LAK on r2SCAN geometries gives an O atom (bonded to 1 Ga and 3 Zn; 2.76 Å from the defect) at interstitial H (charge -1; as H on metal; nearest metals Zn at 1.6 Å, In at 1.9 Å, Zn at 2.9 Å, In at 3.1 Å and Ga at 3.2 Å) in non-crystalline InGaZnO₄ formed by cooling at 270 kelvin per picosecond (remark: such values missed their lab check; a learned potential made the glass; usually not the lowest form at this charge) a quadrupole coupling C_Q of ¹⁷O of 3.13 MHz.